{"compound": "aqueous conversion of [NbF5(H2O)2] (pentagonal bipyramidal, singlet) to [NbF5(H2O)] (octahedral, singlet)", "system": "balanced by liquid water", "method": "LC-ωPBE-D3(BJ)/SMD//B3LYP-D4 with no outer waters", "remark": "not checked against measurements", "standard ΔG at 25 °C [kJ/mol]": -14.3}
{"compound": "aqueous conversion of [Ba(OH)2(H2O)5] (distorted capped trigonal prismatic, singlet) to [Ba(OH)2(H2O)3] (trigonal bipyramidal, singlet)", "system": "balanced by liquid water", "method": "PBE0-D3(BJ)/SMD//B3LYP-D4 with no outer waters", "remark": "not checked against measurements", "standard ΔG at 25 °C [kJ/mol]": 12.5}
{"compound": "aqueous conversion of [TiF2(OH)3(H2O)]⁻ (distorted octahedral, singlet) to [TiF2(OH)3]⁻ (trigonal bipyramidal, singlet)", "system": "balanced by liquid water", "method": "ωB97M-V/SMD//B3LYP-D4 with no outer waters", "remark": "not checked against measurements", "standard ΔG at 25 °C [kJ/mol]": -14.5}
{"compound": "aqueous conversion of [MoO2(C2H3O3)(OH)(H2O)] (distorted octahedral, singlet, ligand bound by 1 alcohol OH and 1 carboxyl O, protonated at coordinated alcohol O) to [MoO2(C2H2O3)(H2O)2] (octahedral, singlet, ligand bound by 1 alcohol O and 1 carboxyl O)", "system": "balanced by liquid water; ligand, in any protonation state: glycolate", "method": "ωB97M-V/SMD//B3LYP-D4 with no outer waters", "remark": "not checked against measurements", "standard ΔG at 25 °C [kJ/mol]": 9.2}